First-principles data

We ran r2SCAN+U on monoclinic FeCo2Li3O6 (space group C2/m) and found that its formation energy is -1.7 eV/atom.

When L10 PdMn (space group P4/mmm) is calculated with r2SCAN+rVV10, the formation energy is -0.5 eV/atom.

When orthorhombic Ga2Fe3Si4 (space group Cmcm) is calculated with r²SCAN, the formation energy is -0.1 eV/atom.

When orthorhombic PdAg2O2 (space group Immm) is calculated with HSEsol, the formation energy is -0.2 eV/atom.

We ran r2SCAN+rVV10 on monoclinic HoICl2 (space group C2/m) and found that its formation energy is -2.3 eV/atom.

We ran r2SCAN+rVV10 on monoclinic ScSr2F7 (space group P2_1/c) and found that its formation energy is -4.3 eV/atom.

When trigonal Al7La2 (space group P-3m1) is calculated with r²SCAN, the formation energy is -0.4 eV/atom.

We ran rev-vdW-DF2 on trigonal GeTe2 (space group P-3m1) and found that its formation energy is 0.0 eV/atom.